rutile GeO2 [P42/mnm], Cr on Ge's site, charge -1, spin 3/2, about D2h symmetry, nucleus: O with 3 Ge at 1.86 to 1.92 Å, 3.46 Å from the atom with the most spin, mean of 4 alike | r²SCAN on HSE06 geometries | eQV_zz/h at the ¹⁷O nucleus 7.78 MHz | Voronoi spin population of the atom 0.002 electrons
hafnon (hafnium silicate), Mn at the Hf position, charge +2, spin 5/2, about Cs symmetry, nucleus: O with 1 Si at 1.66 Å, 1 Mn at 1.85 Å and 1 Hf at 2.21 Å, 1.85 Å from the atom with the most spin | PBEsol on HSE06 geometries (remark: the sign means little, as η is near 1) | eQV_zz/h at the ¹⁷O nucleus 4.91 MHz
sapphire (aluminum oxide), defect pair of N at the O position and Hf at the Al position, charge -1, spin 1/2, about C1 symmetry, nucleus: O with 3 Al at 1.81 to 2.05 Å and 1 Hf at 2.21 Å, 2.21 Å from the atom with the most spin | r²SCAN on HSE06 geometries (remark: the sign means little, as η is near 1) | eQV_zz/h at the ¹⁷O nucleus 2.30 MHz
HZO [Pc], W at the Hf position, polar orthorhombic phase, Hf and Zr in alternate (001) planes, charge -1, spin 3/2, about C1 symmetry, nucleus: O with 1 Hf at 2.03 Å and 2 Zr at 2.03 to 2.14 Å, 2.8 Å from the atom with the most spin | PBEsol on HSE06 geometries (remark: the sign means little, as η is near 1) | eQV_zz/h at the ¹⁷O nucleus 0.85 MHz
baddeleyite (zirconium dioxide), Ag at the Zr position, charge +2, spin 1/2, about C1 symmetry, nucleus: O with 3 Zr at 2.07 to 2.13 Å, 2.67 Å from the atom with the most spin | PBEsol on HSE06 geometries (remark: a lower, rearranged state exists; the sign means little, as η is near 1) | eQV_zz/h at the ¹⁷O nucleus -1.15 MHz
tetragonal SrTiO3 [I4/mcm], Cr on Ti's site, charge +1, spin 1/2, about C1 symmetry, nucleus: O with 1 Ti at 1.83 Å, 1 Cr at 2.11 Å and 4 Sr at 2.70 to 2.77 Å, 2.11 Å from the atom with the most spin | r²SCAN on HSE06 geometries (remark: some of the distortion may be the host's own) | eQV_zz/h at the ¹⁷O nucleus -1.69 MHz | Voronoi spin population of the atom 0.011 electrons
rutile tin dioxide [P4₂/mnm], Mn at the Sn position, charge 0, spin 3/2, about D2h symmetry, nucleus: O with 3 Sn at 2.06 to 2.08 Å, 4.62 Å from the atom with the most spin, mean of 2 alike | r²SCAN on HSE06 geometries | eQV_zz/h at the ¹⁷O nucleus 6.58 MHz | Voronoi spin population of the atom -0.004 electrons
beta-gallium(III) oxide [C2/m], Fe at the Ga position, charge -1, spin 2, on the Ga site with 6 O at a mean 2.00 Å, about Cs symmetry, nucleus: O with 3 Ga at 1.84 to 2.04 Å and 1 Fe at 2.10 Å, 2.1 Å from the atom with the most spin, mean of 3 alike | DD-PBE0 on HSE06 geometries (remark: the sign means little, as η is near 1) | eQV_zz/h at the ¹⁷O nucleus 3.43 MHz
zinc oxide, defect pair of Mg at the Zn position and Cu at the Zn position, charge +1, spin 1, about C1 symmetry, nucleus: O with 1 Cu at 1.89 Å, 1 Mg at 1.97 Å and 2 Zn at 2.03 to 2.04 Å, 1.89 Å from the atom with the most spin | HSE06 (remark: the sign means little, as η is near 1) | eQV_zz/h at the ¹⁷O nucleus 3.17 MHz | electric field gradient asymmetry parameter 0.94
anatase TiO2 [I41/amd], N on O's site next to Y on Ti's site, charge +1, spin 1/2, about Cs symmetry, nucleus: O with 1 N at 1.34 Å and 3 Ti at 2.03 to 2.66 Å, 1.34 Å from the atom with the most spin | r²SCAN on HSE06 geometries | eQV_zz/h at the ¹⁷O nucleus -10.4 MHz | Voronoi spin population of the atom 0.286 electrons
ZrSiO4 [I41/amd], P on Si's site, charge 0, spin 1/2, about Cs symmetry, nucleus: O with 1 Si at 1.61 Å and 2 Zr at 2.19 Å, 2.19 Å from the atom with the most spin | r²SCAN on HSE06 geometries (remark: this charge is never the stable one; the sign means little, as η is near 1) | eQV_zz/h at the ¹⁷O nucleus -2.52 MHz
monoclinic HfO2 [P21/c], Sn on Hf's site next to interstitial N, charge +2, spin 1/2, about C1 symmetry, nucleus: O with 4 Hf at 2.08 to 2.25 Å, 2.41 Å from the atom with the most spin | r²SCAN on HSE06 geometries | eQV_zz/h at the ¹⁷O nucleus -1.13 MHz | Voronoi spin population of the atom 0.020 electrons